DFT results

We ran r2SCAN on Pd3Si (space group I-4) and found that its unscreened plasma energy of free electrons is 3.71 eV, its least unscreened plasma energy over polarisations is 3.58 eV, its plasmonic quality −ε1/ε2 at 633 nm is 0.33, its sunlight absorbed by an opaque piece is 39 %, its daylight through a 10 nm film is 29 % and its width of hyperbolic range is 0.00 eV.
We ran r2SCAN on monoclinic Y4Nb2Sn3C3 (space group C2/c) and found that its band centre from the Fermi level (filled shells, Sn 5p) is -2.61 eV, its electrons per atom (filled shells, C 2p) is 3.2 and its band centre from the Fermi level (filled shells, C 2p) is -2.97 eV.